1. K2Pb7 [P-3m1]: DFT (PBE) lattice constant a 6.949 Å, lattice constant c 7.849 Å, density 7.732 g/cm³, mean distance to the nearest neighbour 3.426 Å, mean distance from K to its 18 nearest neighbours 4.178 Å
2. Sn3SiO8 [R-3], neutral O-site vacancy (next to 3 Sn), simulation box of 24 atoms: DFT (PBEsol) mean outward shift of the defect site's first shell of neighbours -0.078 Å, largest shift of a host atom 0.236 Å
3. PtAuIn4 [R-3m], (11-20) face, 4.6 Å thick: DFT (r2SCAN) calculated band gap 0.00 eV
4. TaMoSe4 [P-6m2], neutral Mo-site vacancy, simulation box of 24 atoms: rev-vdW-DF2 density of states within about 0.4 eV of the Fermi level 0.717 states/eV per atom
5. InGaN2 [Cm]: DFT (PBE) mean electron mass 0.07 m_e
6. BaIr2P2 [I4/mmm], As replacing P, doped with 25% arsenic: DFT (r2SCAN) density of states within about 0.4 eV of the Fermi level 0.399 states/eV per atom
7. HfSn3O8 [C2/m]: DFT (PBEsol) volume 12.2 Å³/atom
8. α-CdSO4, (100) face, 13.0 Å thick: DFT (PBEsol) electron affinity 4.68 eV
9. CaMgRb2F6 [Fm-3m]: PBE+D3 (remark: doubtful) hole mass (harmonic mean over directions) 3.402 m_e
10. rutile-type PdF2 [P42/mnm], (001) surface, 5.2 Å film: SevenNet-l3i5 (machine-learned potential) surface energy 0.52 J/m2
11. Hf2ZrTiN4Br4 [Fmm2], 2D sheet, N = 2 layers: PBE+D3(BJ) mean electron mass 0.34 m_e
12. Fe2CoNi [P4/mmm], (110) face, 4.0 Å thick: BLYP (remark: doubtful: it includes the strain energy of another functional's geometry) surface energy 1.46 J/m2
13. MnFe2O4 [Fd-3m]: DFT (PBEsol) (remark: doubtful) energy of formation -1.33 eV/atom; vs observed: formation enthalpy = -293.5 kcal/mol (spinel, 298 K, galvanic cell EMF)
14. WVS2Se2 [P3m1]: DFT (PBEsol) density of states within about 0.4 eV of the Fermi level 0.319 states/eV per atom, spin polarisation near the Fermi level -14.98 %, largest spin moment on one atom 0.680 μB
15. monoclinic ZrO2 [P21/c], Cl substituting for O (4-fold site), 1 in 16: DFT (PBE) mean distance from the doped site to its 4 nearest neighbours 2.592 Å, change in volume per atom 3.836 %
16. lonsdaleite (C), (10-11) face, hydrogen-terminated film, 12.5 Å thick: optB88-vdW (remark: doubtful) calculated smallest direct gap 3.782 eV; vs observed: bulk C (diamond): smallest direct gap = 7.3 eV (E0' transition)
17. diamond cubic Si [Fd-3m], (001) surface, 21.8 Å film, hydrogen-capped: HSE06@PBE electron affinity 3.72 eV
18. ZnAl2O4 spinel, Sn replacing Al, 1 of 8 replaced: DFT (r2SCAN) (remark: doubtful) substitution energy 7.15 eV
19. ScInN2 [P-6m2], neutral native N interstitial, vs. pure elements, 32 atoms/cell: MACE-MPA-0 (machine-learned potential) defect formation energy 2.22 eV
20. Y2ScAlN4 [R3m]: PET-OMAD-S (machine-learned potential) shear modulus (Hill average) 114.5 GPa, Young's modulus (Hill average) 284.8 GPa, elastic constant C11 340.8 GPa, elastic constant C12 124.3 GPa, elastic constant C13 87.29 GPa, elastic constant C33 390.0 GPa
21. InAlBi2 [R-3m]: DFT (LDA) (remark: doubtful: it includes the strain energy of another functional's geometry) energy of formation 0.11 eV/atom
22. mohite (Cu2SnS3), (010) face, 17.2 Å thick: hybrid DFT (HSE06) calculated band gap 0.88 eV
23. CdMgSTe [P3m1]: DFT (LDA) calculated band gap 0.44 eV
24. ZrTi2N3 [I4/mmm], Mo replacing Zr, 1 of 5 replaced: DFT (PBEsol) density of states within about 0.4 eV of the Fermi level 0.408 states/eV per atom
25. 1T-HfSe2, 2D sheet, N = 2 layers: DFT (LDA) electron affinity 5.32 eV
26. Al4HfZrC5 [R3m], neutral Al-site vacancy (site 4 of 4), simulation box of 33 atoms: DFT (PBE) mean outward shift of the defect site's first shell of neighbours 0.140 Å, largest shift of a host atom 0.145 Å
27. CuInAl [Amm2]: PET-OMAD-S (machine-learned potential) shear modulus (Hill average) 25.95 GPa, Young's modulus (Hill average) 70.63 GPa
28. ZnBi [Pbca], (001) surface, 8.2 Å film: DFT (r2SCAN) ionization energy 4.19 eV
29. WS3 [P4/ncc], sheet, 1 layer: rev-vdW-DF2 ionization energy 5.94 eV
30. Fe3Co2Ni3 [Pm]: LAK net moment 1.77 μB/atom
31. InGa2Al2As5 [Cm]: DFT (PBE) energy of formation -0.37 eV/atom
32. MnBi2Te4 [R-3m], 2D sheet, N = 2 layers: SevenNet-l3i5+D3(BJ) (machine-learned potential) cleavage energy 0.46 J/m2